First-principles data

Compound & Space group & System & Theory & Remark & Result \\
\hline
interstitial H in amorphous In-Ti oxide (In:Ti = 5:1) & - & 155-atom sample no. 1 & r2SCAN + transition-state theory & a learned potential made the glass; not checked against measurements & hydrogen/deuterium diffusion coefficient ratio, D_H/D_D, at 100 °C 4.0; hydrogen/deuterium diffusion coefficient ratio, D_H/D_D, at 200 °C 2.7; hydrogen/deuterium diffusion coefficient ratio, D_H/D_D, at 300 °C 2.3; hydrogen/deuterium diffusion coefficient ratio, D_H/D_D, at 400 °C 2.0 \\
clean Mo(110) & - & band of the antisymmetric C-H stretch of CH3 bonded to three Mo (one mode per cell) at the reacting site after the step AlMe2(OiPr) → AlMe(OiPr)* + Me*, lateral cell size 1.1 nm² & r2SCAN+rVV10 & such values missed their lab check in r2SCAN+rVV10; the product may have lower forms & harmonic frequency 2760 cm-1; anharmonic frequency (Morse estimate) 2617 cm-1; ω_harm (D in place of H) 2035 cm-1 \\
perovskite-phase BaTiO₃ with Na occupying 1 of the Ba sites and Ta occupying 1 of the Ti sites in 8 formula units & - & one SQS configuration, stress-free cell, SG Cm, axes ordered a ≤ b ≤ c (pseudocubic), single domain, 0 K, fixed strain & r2SCAN+rVV10 with PBEsol's Born charges and ε∞ & this method missed its lab check; the cell is polar, so this may be a frozen ferroelectric's response; its force constants are noisier than usual & b-axis polarisation at 1 MV/cm relative to zero field (softer sense) 5.98 μC/cm²; b-axis energy storage density (ESD) at 1 MV/cm in the softer sense 3.17 J/cm³ \\
S_O near the a-HfO₂/monolayer MoS₂ interface & - & within a-HfO₂, 1.4 Å beyond interface 2, first shell of 3 Hf & r2SCAN+rVV10 & one site in one model; one charge is only metastable; the glass itself may hold the carrier; a nearby site is lower; a lower state of another sort isn't counted; includes a wider rearrangement of the stack; the same calculation in HSE06 missed its lab check & Fermi level at the +3/+2 charge-state crossover, relative to the monolayer MoS₂ VBM -0.06 eV \\
bilayer of GaSe-type GaInS2 (S-In-Ga-S from the bottom) on ZrS2 sliding from AbC AbbA to AbC BccB stacking & - & registry given bottom first, anions in caps, strained to a shared lattice constant a & optB86b-vdW & not checked against measurements; this method probably binds layers somewhat too strongly & interlayer binding energy (in AbC AbbA stacking) 20.64 meV/Å²; sliding energy barrier per cell from AbC AbbA stacking 20.87 meV per unit cell; activation energy for interlayer sliding per unit area from AbC AbbA stacking 1.771 meV/Å^2; sliding barrier out of AbC BccB stacking 7.38 meV per unit cell \\
amorphous gallium zinc oxide with an atomic Ga:Zn ratio of 5:1 & - & O atom (bonded to 3 Ga; 2.48 Å from the defect) at an O vacancy holding two H (charge 0; as two H on metals; the missing O was bonded to 3 Ga; nearest metals Ga at 1.7 Å, Ga at 1.9 Å, Ga at 2.0 Å, Ga at 3.2 Å and Zn at 3.2 Å) & LAK on r2SCAN geometries & such values missed their lab check; a learned potential made the glass; includes a lasting rearrangement of the glass & NQCC C_Q for ¹⁷O 4.76 MHz \\
CH₃O adsorbed on Ru(0001) with a precoverage of 9.8 CO nm⁻² & - & simulation cell of 1.02 nm² in the surface plane & rev-vdW-DF2 & this method missed its lab check on clean surfaces & formation energy taking CH₄(g), H₂O(g) and H₂(g) as reference states 0.22 eV; change in adsorption energy relative to the clean surface (positive = weaker binding) -0.12 eV \\
HfO₂/SiO₂/(001) Si heterostructure & - & Si dangling bond (backed by two Si and one O) with added F (charge 0; 0.1 Å into the amorphous SiO2 from the Si/SiO2 interface at the channel's lower face; nearest its centre are F at 0.8 Å, Si at 0.8 Å and O at 2.0 Å) in a stack & PBEsol on HSE06 geometries & atoms' shifts narrowly missed their lab check; one small model of the interface & defect-induced Si 2p core-level binding energy shift (initial-state approximation, single atom at 4.3 Å from the defect centre, higher-valued of 2 groups there) 0.03 eV; change in initial-state O 1s binding energy caused by the defect at one atom 4.4 Å from its centre 0.03 eV; change in initial-state Si 2p binding energy caused by the defect at one atom 4.4 Å from its centre 0.03 eV; change in initial-state O 1s binding energy caused by the defect at one atom 4.6 Å from its centre -0.05 eV \\
α-cristobalite SiO2(101) with 4.9 single silanols per nm² & - & reaction O-AlEt2* + O3 → O-AlEt(OOOEt)* (oxidant's insertion; following O-H* + AlEt3 → O-AlEt2* + C2H6; the grafted Al is bonded to one O and one OH of the surface), 1.63 nm² cell & r2SCAN+rVV10 & an electron probably moves on adsorption; the surface has already gained unpaired spins & zero-point energy correction to the adsorption energy before reaction -0.02 eV \\
amorphous InGaZnO₄ (a-InGaZnO₄) & - & O atom (neighbours Ga at 1.85 Å (which has 4 O), Ga at 1.98 Å (5 O), In at 2.25 Å (5 O); 2.39 Å from the defect) at an O vacancy (charge +2; the missing O was bonded to 2 Ga and 1 Zn; nearest metals Zn at 2.1 Å, Ga at 2.4 Å, Zn at 2.9 Å, Ga at 2.9 Å and In at 3.1 Å), spectral broadening 1 eV, measured ZnO peak used as the energy calibration standard & r2SCAN with a full core hole & such values missed their lab check; a learned potential made the glass & oxygen K-edge XAS onset (0.25 Mb cross-section threshold) 531.95 eV; centre of gravity of the oxygen K-edge X-ray absorption spectrum over 528–548 eV 538.26 eV; position of the 1st of 3 absorption peaks at the O K edge 533.5 eV; O K-edge NEXAFS peak energy (2nd peak out of 3) 538.0 eV; energy position of peak 3 of 3 in the O K-edge absorption spectrum 542.8 eV \\
amorphous In-Ga-Zn oxide (In:Ga:Zn = 2:3:1) & - & In atom (bonded to 5 O at 2.10 to 2.20 Å), defect-free, quenched sample 7 & HSE06 on r2SCAN geometries & such values missed their lab check, which had only other elements; a learned potential made the glass & ¹¹⁵In NMR quadrupolar coupling parameter C_Q 213 MHz \\
the aqueous cleavage of the Si-N bond of Si(NHSiH3)F2-NHSiH3 (a cluster model of silicon nitride) by HF2⁻ with NH4⁺ & - & 3 further explicit waters, etchant at 1 mol/L, its parts already together, associative path & PBE0-D3(BJ)/SMD//B3LYP-D4 & this method missed its lab check; the change with temperature is unreliable; ωB97M-V's Si-N barriers are far below those from measured etch rates & common logarithm of the transition-state theory (TST) rate per bond per second with 1 molar pre-associated etchant at 80 °C 6.0 \\
the aqueous cleavage of the Si-C bond of Si(OH)3-CH2F (a cluster model of a low-k film, as made or after a plasma) by water & - & 3 further explicit waters, in pure water, associative path & LC-ωPBE-D3(BJ)/SMD//B3LYP-D4 & this method missed its lab check; the change with temperature is unreliable & decadic logarithm of the Eyring–Polanyi rate per bond in s⁻¹ at 80 °C in neat water -16.6; decadic logarithm of the Eyring–Polanyi rate per bond in s⁻¹ at 160 °C in neat water -12.9 \\
solid La(C13H28N3)3 (C13H28N3 has SMILES CC(C)N=C([N-]C(C)C)N(C(C)C)C(C)C) & - & molecular crystal, P21/c symmetry, primitive-cell Z = 4, hypothetical structure with the Ce analogue as template & rev-vdW-DF2 & - & D_calc 1.196 g cm⁻³; length of the crystallographic unique axis 19.580 Å \\
beta-Ga2O3 & C2/m & Be on Ga's site next to C on O's site, charge +1, on the O site with 3 Ga at 1.84 to 1.94 Å and the Ga site with 4 O at 1.84 to 1.87 Å, atom: Be with 2 O at 1.52 to 1.55 Å and 1 C at 1.68 Å, part of the defect & HSE06 ΔSCF on r2SCAN geometries & such values missed their lab check, which had only other elements & Be 1s BE shift referenced to the beryllium-on-gallium defect with charge -1 -0.10 eV \\
germanium vacancy close to the Ge(001)/Al₂O₃ interface & - & 4.7 Å inside the Ge from Ge/Al₂O₃ interface 1 (top (001) face of Ge), site with 4 bonds to Ge & HSE06 hybrid DFT & one site in one model; one charge is only metastable; not converged with the cell's size; this method missed its lab check & (0/-2) charge transition level above the VBM of amorphous Al₂O₃ 2.25 eV; thermodynamic transition level (0/-2), energy below the conduction band minimum of amorphous Al₂O₃ 3.19 eV; -1/-2 CTL with respect to the VBM of Ge -0.12 eV; E_CBM(Ge) − ε(-1/-2) 0.78 eV; (-1/-2) charge transition level above the VBM of amorphous Al₂O₃ 2.16 eV; thermodynamic transition level (-1/-2), energy below the conduction band minimum of amorphous Al₂O₃ 3.28 eV \\